First-principles data

[hybrid DFT (HSE06)] TaWRu4Ir2 (C2/m): density of states within about 0.2 eV of the Fermi energy = 0.621 states/eV per atom